Computed values

the Ga1 Mg3 N1 (3 1 0) surface in Pm$\bar{3}$m was studied in DFT-PBEsol, where its work function Φ equals 3.58 eV.

the Co1 Ni2 Si6 (1 0 1) surface in Immm (without spin polarization) was studied in DFT-r2SCAN, where its work function Φ equals 4.93 eV.

the In1 Si2 Y2 (1 1 0) surface in P4/mbm was studied in DFT-r2SCAN, where its work function Φ equals 3.54 eV.

the As5 Te4 (10$\bar{1}$1) surface in P$\bar{3}$m1 was studied in r²SCAN+rVV10, where its work function Φ equals 4.34 eV.

Within DFT-r2SCAN, the Ba1 Pd3 Sb4 (0 2 1) surface in Cmcm is found to have a work function Φ of 3.77 eV.

Within DFT-r2SCAN, the (201) surface of Zr6N5 in C2/m is found to have a work function Φ of 2.52 eV.

Within DFT-r2SCAN, the Ag6 Li1 Pd1 (1 1 0) surface in Fm$\bar{3}$m is found to have a work function Φ of 4.12 eV.

In experiments on HfN (Fm-3m), the work function is 3.7 eV. Within DFT-r2SCAN, the (10-12) surface of HfN in P63/mmc is found to have a work function Φ of 3.59 eV.

Within DFT-r2SCAN, the orthorhombic Ag$_3$Sn (0 1 0) surface is found to have a work function Φ of 4.26 eV.

the Bi1 Tl1 (0 1 0) surface in P2$_1$/m was studied in DFT-r2SCAN, where its work function Φ equals 3.79 eV.

the Be2 Pt1 (0 0 1) surface in I4/mmm was studied in DFT-r2SCAN, where its work function Φ equals 3.49 eV.

the Hg5 Na1 Pd3 (0001) surface in P6/mmm was studied in DFT-r2SCAN, where its work function Φ equals 3.89 eV.

Within DFT-r2SCAN, the (110) surface of Sc2TcBe in Fm-3m is found to have a work function Φ of 3.47 eV.

Within DFT-r2SCAN, the (103) surface of Hf2Zr2CuAu in P4/mmm is found to have a work function Φ of 3.99 eV.

the Mo2 Si1 (1 1 1) surface in I4/mcm was studied in DFT-r2SCAN, where its work function Φ equals 4.28 eV.

Within DFT-r2SCAN, the Co5 Fe1 Ga4 (1 0 5) surface in P4/mmm is found to have a work function Φ of 4.67 eV.